According to PBEsol on r2SCAN+rVV10 geometries, Hf in place of Zr at the 180° domain wall on (110) in polar orthorhombic (Pca21) Hf0.5Zr0.5O2 (with the tetragonal pattern reversed and the polar layers in register, cations ordered in planes that alternate along c, charge 0, defect at (0, 0.5, 0.5) of the non-polar parent's cell, one defect per 74 Å² of wall) (remark: not checked against measurements) has a binding energy to the wall (positive if they attract) of 0.005 eV and a size of its energy difference between the two domains of 0.000 eV.